Calculated properties

Within LDA, a (11-20)-oriented rhombohedral Ba4SiGe surface (R-3m, No. 166) (slab thickness = 13.9 Å) is found to have a vacuum work function of 2.67 eV.

Cadmium replacing indium (Cd_In) (11-fold site) in tetragonal CaPtIn5 (P4/mmm, No. 123) (1 out of 20) was studied in r²SCAN+SOC (remark: doubtful: it includes the strain energy of another functional's geometry), where its substitution energy equals 0.11 eV.

Within PET-MAD-S 1.6+D3(BJ) (machine-learned potential), the (001) surface of Cu2HfSSe2 (C2/m) (6.6 Å film) is found to have a γ_surf of 0.61 J/m^2.

orthorhombic Fe2Rh2Pt5 (Fmmm, No. 69) was studied in BEEF-vdW, where its net spin moment equals 0.98 μB per atom.

A neutral phosphorus-on-indium antisite defect (P_In) (site 2 of 4) in rhombohedral In4AlPSb4 (R3m, No. 160) (30-atom supercell) was studied in optPBE-vdW (remark: doubtful: the average over energy may be far from the value at the Fermi level itself, and can even change the other way), where its near-Fermi-level density of states (DOS, window half-width ≈ 0.4 eV) equals 0.119 states/eV per atom.

monoclinic HfPtS4 (C2/m, No. 12) was studied in rev-vdW-DF2, where its average electron effective mass equals 0.60 m0.

Within PBEsol, sulfur replacing oxygen (S_O) (3-fold site) in rhombohedral NaRuBi2O6 (R3, No. 146) (1 out of 18) is found to have a near-Fermi-level density of states (DOS, window half-width ≈ 0.4 eV) of 0.487 states/eV per atom.

Mg3Cd3S5Se (Pm) was studied in HSE06, where its theoretical maximum gap around the Fermi energy equals 2.555 eV and its theoretical highest occupied to lowest unoccupied eigenvalue gap equals 2.555 eV.

Within PET-MAD-S 1.6 (machine-learned potential), a (110)-oriented cubic ScRhPtZn surface (F-43m, No. 216) (slab thickness = 8.8 Å) is found to have a γ_surf of 1.58 J/m^2.

Within r²SCAN, a (101)-oriented tetragonal BaPbCl4 surface (P4/mmm, No. 123) (slab thickness = 4.1 Å) is found to have a γ_surf of 0.22 J/m^2.

Within PBEsol, a neutral silicon-on-germanium antisite defect (Si_Ge) (site 1 of 3) in orthorhombic SnSi7C2Ge6 (Imm2, No. 44) (32-atom supercell, referenced to the pure elements) is found to have an energy of formation of -0.09 eV.

Within HSEsol, a (110)-oriented tetragonal MgSc2Fe surface (P4/mmm, No. 123) (slab thickness = 6.6 Å) is found to have a near-Fermi-level density of states (DOS, window half-width ≈ 0.2 eV) of 0.712 states/eV per atom.